{"formula": "MoCrSi2(001) surface", "sg": "No. 4", "case": "d_slab = 4.7 Å", "xc": "DFT-LDA", "density of states within about 0.2 eV of the Fermi level [states/eV per atom]": 0.837}
{"formula": "L12 TiPd3(111) surface", "case": "d_slab = 4.5 Å", "xc": "DFT (PBEsol)", "density of states within about 0.2 eV of the Fermi level [states/eV per atom]": 0.916}